With r²SCAN+rVV10, we obtain for the reaction Ti(OiPr)4 → Ti(OiPr)3* + OiPr* (dissociative adsorption) on clean m-ZrO2(-111) (simulation cell of area 1.33 nm²) a final-state Ti–O bond length (new bond) of 2.13 angstrom and a final-state O–Zr bond length (new bond) of 1.98 angstrom.